DFT results

Within r2SCAN, the $\mathrm{Mn_{Pd}}$ (q = 0) defect (site 2 of 5) in tetragonal HfMnPd$_{14}$ (space group P4/mmm, tetragonal) (32 atoms/cell) is found to have a density of states within about 0.4 eV of the Fermi level of 0.867 states/eV per atom, a spin polarisation near the Fermi level of -8.91 %, a net spin moment of the cell of 15.07 μB and a largest spin moment on one atom of 4.168 μB.
Within PBEsol, MgAuP (space group P3m1) is found to have an elastic constant C33 of 160.0 GPa, an elastic constant C44 of 7.14 GPa and a Poisson's ratio (Hill average) of 0.388.
Within HSE06, the $\mathrm{Ga_{i}}$ (q = 0) defect in tetragonal La$_{2}$IrPt$_{3}$Ga$_{4}$ (space group P$\bar{4}$m2, tetragonal) (30 atoms/cell) is found to have a density of states within about 0.4 eV of the Fermi level of 0.404 states/eV per atom.
Within HISS, the (100) surface of triclinic V$_{2}$AgO$_{6}$ (space group P$\bar{1}$, triclinic) (thickness t = 6.9 Å) (remark: doubtful) is found to have an ionization energy of 8.39 eV.
The $\mathrm{Vac_{S}}$ (q = 0) defect in monoclinic Ag$_{2}$TeS (space group Pc, monoclinic) (32-atom supercell, elemental reference states) was studied in optB88-vdW (remark: doubtful: it includes the strain energy of another functional's geometry), where its formation energy equals 0.83 eV.
In experiments on undoped BaMoO4 (scheelite, I41/a), the optical gap is 4.3 eV (powder, solid-state synthesis at 900 C, crystallite size 154 nm, UV-Vis absorption). Within HSE06, Zr substituting for Mo in scheelite-type BaMoO4 (space group I41/a) (1 in 4) is found to have a calculated widest gap near the Fermi level of 2.907 eV, a calculated gap between filled and empty levels of 2.002 eV, a net spin moment of the cell of 2 μB and a largest spin moment on one atom of 0.813 μB.
Within r2SCAN, the (10$\bar{1}$0) surface of hexagonal Sc$_{3}$NiGa$_{3}$Ge$_{2}$ (space group P$\bar{6}$2m, hexagonal) (thickness t = 22.9 Å) is found to have a density of states within about 0.2 eV of the Fermi level of 0.418 states/eV per atom.
Within PBEsol, the (100) surface of orthorhombic Mo$_{3}$CrC$_{4}$ (space group Imm2, orthorhombic) (thickness t = 4.3 Å) is found to have a work function of 4.31 eV.
Within PBEsol, a neutral In vacancy in YNi4In (space group F-43m) (24-atom cell) is found to have a density of states within about 0.4 eV of the Fermi level of 0.835 states/eV per atom.
monoclinic Al$_{2}$Se$_{5}$ (space group C2/m, monoclinic) was studied in PET-OMAD-S+D3(BJ) (machine-learned potential), where its volume equals 22.5 Å³ per atom.
Within HSE06, MgAuSb (space group F-43m) (remark: doubtful: it includes the strain energy of another functional's geometry) is found to have a formation energy of -0.48 eV per atom.
The $\mathrm{Sn_{Bi}}$ defect in triclinic Pd$_{2}$BiO$_{4}$ (space group P$\bar{1}$, triclinic) (1 out of 4) was studied in PBEsol, where its substitution energy equals 0.08 eV.
Within HSE06, the (0001) surface of rhombohedral Ni$_{2}$Se$_{3}$ (space group R$\bar{3}$c, rhombohedral) (thickness t = 7.8 Å) is found to have a work function of 5.23 eV.
Within r2SCAN, the $\mathrm{Bi_{Te}}$ defect in trigonal cesium tellurite (space group P3, trigonal) (1 out of 6) is found to have a net spin moment of the cell of 1 μB and a largest spin moment on one atom of 0.236 μB.
Within PET-MAD-S 1.6 (machine-learned potential), a neutral Ga vacancy (5-fold site) in La2Pt4Ga3Si (space group C222) (30-atom cell, from the pure elements) is found to have a formation energy of 2.04 eV.
Br substituting for Te (site 1 of 3) in a sheet of Pt4S2Se3Te3 (1 in 6) was studied in rev-vdW-DF2, where its substitution energy equals -0.11 eV.
The (11$\bar{2}$0) surface of trigonal CaZn$_{2}$Bi$_{2}$ (space group P$\bar{3}$m1, trigonal) (thickness t = 9.1 Å) was studied in HSE06, where its calculated smallest direct gap equals 0.964 eV.
Within r2SCAN+rVV10, the $\mathrm{Vac_{Sb}}$ (q = 0) defect in monoclinic CsKAgSb (space group P2$_{1}$/m, monoclinic) (32-atom supercell, elemental reference states) (remark: doubtful) is found to have a formation energy of 3.24 eV.
Hf2BiSb5 (space group Cm) was studied in OFR2, where its density of states within about 0.4 eV of the Fermi level equals 0.431 states/eV per atom.
A thin (010)-oriented layer of Cs$_{4}$RuO$_{4}$ (roughly 13 angstroms thick, using the ordered phase's crystallographic axes) was studied in HISS, where its largest spin moment on one atom equals 1.208 μB.
Within DD-r2SCANH, trigonal MgCdZn$_{2}$Se$_{4}$ (space group P3m1, trigonal) is found to have a calculated widest gap near the Fermi level of 2.626 eV and a calculated gap between filled and empty levels of 2.626 eV.
tetragonal Pt$_{5}$InBi (space group P4/mmm, tetragonal) was studied in r2SCAN, where its lattice constant a equals 4.023 Å and its lattice constant c equals 7.861 Å.
Within HSE06, LaGaSe2 (space group Pmc21) is found to have a calculated smallest direct gap of 1.604 eV.
The (101) surface of tetragonal Ta$_{4}$IrCo (space group P4/mcc, tetragonal) (thickness t = 9.8 Å) was studied in r2SCAN, where its density of states within about 0.2 eV of the Fermi level equals 0.927 states/eV per atom.